Within binary-encounter-Bethe (BEB) theory on Hartree-Fock orbitals with an ωB97M-V threshold, gaseous PtF (name: platinum monofluoride) (remark: not checked against measurements; its ionization threshold is unsure) is found to have an electron-impact ionization rate coefficient (Maxwellian electrons, kT = 2 eV) of 1.8e-16 m³/s.

Within rev-vdW-DF2//r2SCAN+rVV10, the reaction SiCl2(g) → SiCl2* (addition to dangling bonds; one Si atom bonds to the bare site) at a bare Si atom on 3C-SiC(001)-2×1, otherwise covered with H (a neighbouring Si bears H, 1.52 nm² cell) (remark: not checked against measurements) is found to have an adsorption energy before reaction (negative if bound) of -0.38 eV and a reaction energy (from the separated reactants to the product) of -1.54 eV.

The removal of one surface atom as InCl3(g) on initially bare amorphous InGaZnO4, after replacing 7.7 O per nm² by 2 Cl each (1.16 nm² cell) was studied in rev-vdW-DF2//r2SCAN+rVV10 (remark: not checked against measurements; a rebuilt layer, which a real surface needn't reach; an upper bound; one patch of a glass that a learned potential made), where its removal energy (at the easiest site found, with any ligands taken from the surface) equals 1.60 eV.

antipolar orthorhombic Pbca HfO<sub>2</sub> with an yttrium cation fraction of 6.25% and a compensating oxygen-vacancy concentration of 1.56% of O sites (clamped to the polar phase's (111) plane at -3% biaxial strain, in its own lowest orientation, one quasi-random Hf30Y2O63 cell) was studied in HSE06 on r2SCAN+rVV10 geometries (remark: not checked against measurements), where its theoretical band gap (counting any defect levels) equals 5.48 eV.

Within HSE06 on r2SCAN+rVV10 geometries, Al–Sc co-doped polar o-phase Hf<sub>0.5</sub>Zr<sub>0.5</sub>O<sub>2</sub> (Pca2_1) with Al on 3.12% and Sc on 3.12% of cation sites, compensated by vacancies on 1.56% of O sites (stress-free, one quasi-random Hf15Zr15AlScO63 cell, uniform polarization reversal with oxygen crossing the cation planes, through Pbcm) (remark: not checked against measurements) is found to have a switching barrier of 165.6 meV per formula unit.

two-step thermal ALD of CoAl by exposure of Al/Co-terminated CoAl(110) to the (η⁵-C5H5)Co(CO)2 precursor and then the AlH(CH<sub>3</sub>)<sub>2</sub> co-reactant (doses: 10 Pa for 2 s then 100 Pa for 10 s, with 5 s purges) was studied in a mean-field microkinetic model on rev-vdW-DF2 (worse than guessing on published processes) (remark: this model missed its lab check; the model has no sink for the precursor's carbon, so any that stays limits growth; no growth of CoAl, with solid C favoured; that may be false, as this functional puts deposition too far uphill), where its net Al growth per cycle (300 °C) equals 0.016 atoms/nm² and its net Co growth per cycle (300 °C) equals 0.00 atoms/nm².

The reaction Si-O + CH3OH → Si-OCH3 + H-O of one molecule with one Si-O bond in amorphous La2Si2O7 (at one 1.66 Å bond picked as typical, with the attacked Si bonded to 4 O, and the leaving O to 2 Si at an angle of 118° to the bond, in the product) was studied in r2SCAN+rVV10 (remark: a learned potential made the glass; other bonds change too), where its distance from the attacked Si to the leaving O equals 3.60 Å, its distance from the attacked Si to the molecule's O equals 1.67 Å, its distance from the molecule's O to the transferred H equals 1.57 Å and its distance from the leaving O to the transferred H equals 1.00 Å.

A Ga atom (bonded to 5 O at 1.85 to 2.04 Å) in amorphous In-Ga oxide (In:Ga = 1:2) (defect-free, quenched sample 6) was studied in HSE06 on r2SCAN geometries (remark: such values missed their lab check; a learned potential made the glass), where its quadrupole coupling C_Q of ⁷¹Ga equals 13.1 MHz.

The C<sub>O</sub> defect in rutile SnO<sub>2</sub> in P4<sub>2</sub>/mnm (net spin 1 μB at charge +3 and 0 μB at charge +2) was studied in HISS (remark: it has rearranged away from the named sites; the same atoms are lower as another defect; a lower electronic state was found; the carrier changes its orbital on the way; one vibration describes it poorly; from an extrapolated curve; such barriers missed their lab check, and real ones can be far lower), where its classical capture barrier from the configuration-coordinate curves (electron capture at charge +3) equals 0.17 eV.

The Gd<sub>Sn</sub> defect in tetragonal Zn<sub>2</sub>SnO<sub>4</sub> in P4<sub>1</sub>22 was studied in DD-RSH-CAM (remark: the carriers may be the host's own; a charge may not be stable; this method missed its lab check), where its highest stable charge equals 1 e.

Within HISS, the Mg<sub>B</sub> defect in c-BN (net spin 2 μB at charge +1 and 1 μB at charge 0) is found to have a mass-weighted displacement ΔQ between the charge states (+1/0) of 1.02 amu^½ Å and a largest displacement of an atom between the charge states (+1/0) of 0.11 Å.

Within RPBE, grain-boundary diffusion of H along the (11-23)[1-100] symmetric tilt boundary of hcp Ru (remark: the same calculation in r2SCAN missed its lab check) is found to have an activation energy including any defect formation (along [1-100]) of 0.27 eV, an activation energy including any defect formation (along [11-2-2]) of 0.48 eV, an activation energy in the easiest direction minus the bulk's of -0.23 eV and an activation energy in the easiest direction minus the bulk's, plus the segregation energy of -0.42 eV.